Compound & Space group & Method & Remark & Result \\
\hline
Ga1 Rh1 V2 & P4/mmm, #123 & r²SCAN & doubtful & Fermi-surface average of v$_F$ 3.244 10⁵ m/s \\
Ba2 Ge4 Pt2 Sb1 Sn1 & Amm2, #38 & LAK & doubtful: the average over energy may be far from the value at the Fermi level itself, and can even change the other way & near-Fermi-level density of states (DOS, window half-width ≈ 0.4 eV) 0.318 states/eV per atom \\